Q: What does PBE give for ordered YSc₀.₅In₀.₅N₂ (No. 166)?
A: The electron effective mass m* is 0.40 m_e.